{"compound": "D022 NbPd3", "space_group": "I4/mmm, no. 139", "system": "+1.2% (001) biaxial strain", "method": "r²SCAN", "DOS within ~0.2 eV of E_F [states/eV per atom]": 0.466, "average v_F [10⁵ m/s]": 4.623, "strain energy per atom [meV/atom]": 3.855, "mean biaxial stress (tension positive) [GPa]": 3.353}
{"compound": "As3B7Sb4", "space_group": "R3, no. 146", "method": "HSE", "electron band mass [m0]": 0.29}
{"compound": "Ni3SbSr4", "space_group": "Pmm2, no. 25", "method": "MACE-MPA-0 (machine-learned potential)", "lowest q = 0 optical phonon frequency ν_opt (minus sign if imaginary) [cm⁻¹]": 41.30}
{"compound": "titanium(II) selenide (TiSe)", "space_group": "P-6m2, no. 187", "system": "fixed ZrSe cell", "method": "PET-OMat-S (machine-learned potential)", "C44 [GPa]": 55.35, "Poisson's ratio (Hill)": 0.150, "longitudinal wave speed c_L in a polycrystal [km s⁻¹]": 4.827, "polycrystalline transverse sound velocity [km s⁻¹]": 3.098, "elastic Debye temperature θ_D [K]": 371.9}